Simulation summary

aqueous cleavage of the Si-O bond of Si(OH)2-O in the ring Si(OH)2O(Si(OH)2O) (a cluster model of strained SiO2) by HF with H3O⁺, associative route in 1 M pre-associated etchant with 3 extra explicit solvent waters by r2SCAN-D4/SMD//B3LYP-D4 (remark: this method missed its lab check) -> ΔG(INT) vs. separated reactants (adduct, 25 °C) -11.7 kJ/mol
Si–Si hydrolysis of Si(OH)3-SiH3 (silicon cluster model, aqueous, H3PO4-assisted), 3 extra explicit H2O, [etchant] = 1 M, associative pathway by r2SCAN-D4/SMD//B3LYP-D4 (remark: this method missed its lab check) -> ΔG(INT) vs. separated reactants (adduct, 25 °C) 58.7 kJ/mol
NH3-induced splitting of Al(OH)2(H2O)-NHAl(OH)2(H2O) (AlN model cluster) at its Al–N bond under aqueous conditions, 1 M etchant, 3 more waters treated explicitly, bond from the metal to the incoming group forms first by ωB97M-V/C-PCM//B3LYP-D4 (remark: this method missed its lab check; includes the metal's uptake of water; the metal may hold too few waters; forms with a further bridge, which can be much lower, were left out) -> Gibbs free energy of the intermediate (bond intact, new non-water ligand on the metal) relative to the separated reactants at 25 °C -21.2 kJ/mol, relative free energy of TS2 at 25 °C (Al-N cleavage, separated reactants taken as zero) 26.2 kJ/mol, ΔG of the product complex vs. separated reactants (25 °C) -64.8 kJ/mol
HF-induced splitting of Sn(OH)2F-OSn(OH)3 (SnO2 model cluster) at its Sn–O bond under aqueous conditions, 1 M etchant, 3 more waters treated explicitly, bond from the metal to the incoming group forms first by r2SCAN-D4/SMD//B3LYP-D4 (remark: this method missed its lab check; includes the metal's uptake of water; the metal may hold too few waters; forms with a further bridge, which can be much lower, were left out) -> Gibbs free energy of the intermediate (bond intact, new non-water ligand on the metal) relative to the separated reactants at 25 °C -142.0 kJ/mol, G_rel of transition state 2 (H transfer and Sn–O bond rupture, 25 °C, zero at the isolated reactants) -86.1 kJ/mol